B4 Cr1 Ti1 in P6/mmm, Hf_Ti, 1 in 4
functional: r2SCAN
substitution energy: 0.4 eV

Ag1 Mg1 Y1 in P31m, Cu_Ag (9-fold site), 1 in 9
functional: r2SCAN
substitution energy: 0.3 eV

β-Ge3N4, S_N (site 1 of 2), 1 in 16
functional: LAK
remark: doubtful: it includes the strain energy of another functional's geometry
substitution energy: 2.9 eV

B2 MgAu, Zn_Au, 1 in 16
functional: PBE
remark: doubtful
substitution energy: 0.9 eV